When MnH2 (manganese dihydride) (space group Pbcn, no. 60) (on the lattice of MgH2) is calculated with hybrid DFT (HSE06), the magnetic moment per atom is 1.66 μ_B/atom.
We ran hybrid DFT (HSE06) on BaCaMnZn2As2O2 (space group I4mm) (remark: doubtful: the k-mesh, or the interpolation on it, may be too coarse) and found that its magnetic moment per atom is 0.55 μ_B/atom.
When VSnSe4 (space group C2/m, no. 12) is calculated with N12, the magnetic moment per atom is 0.10 μ_B/atom.
We ran hybrid DFT (HSE06) on Y3MnO (space group P4/mbm, no. 127) and found that its magnetic moment per atom is 0.77 μ_B/atom.